Simulation summary

H-covered Ge(100)-p(2×1) with all dimers doubly occupied (one H per dimer Ge), surface Ge atom (bonded to 3 Ge, and to Mg of the adsorbate; 0.1 Å above the adsorbate-free surface's top heavy atom) beside the adsorbed product of the step Ge-H* + MgCp2 → Ge-Mg(C5H5)* + CpH, adsorbed at a surface density of 0.78 × 10¹⁴ per cm²
functional: r2SCAN ΔSCF on r2SCAN+rVV10 geometries
remark: its lab check passed, but had no case like this; a 3p hole stands in for the 3d one; the product may have lower forms
Ge 3d5/2 core ionization energy (relative to the vacuum level of the surface with no adsorbate, calibrated using one experimental peak): 33.36 eV
ΔBE(Ge 3d5/2) vs. the substrate peak: -0.30 eV
Ge 3d5/2 core-level shift excluding final-state screening, relative to the same line of the substrate: -0.35 eV
final-state contribution to the Ge 3d5/2 core-level shift relative to the substrate peak: 0.05 eV

bare Si0.5Ge0.5(100) in the p(2×2) buckled-dimer reconstruction, surface Ge atom (bonded to 3 Si, and to Al of the adsorbate; 0.4 Å below the adsorbate-free surface's top heavy atom) beside intact adsorbed AlCl3, adsorbed at a surface density of 0.82 × 10¹⁴ per cm²
functional: PBEsol ΔSCF on r2SCAN+rVV10 geometries
remark: its lab check passed, but had no case like this; one random arrangement of the alloy; a 3p hole stands in for the 3d one
Ge 3d5/2 core ionization energy (relative to the vacuum level of the surface with no adsorbate, calibrated using one experimental peak): 33.84 eV
ΔBE(Ge 3d5/2) vs. the substrate peak: -0.09 eV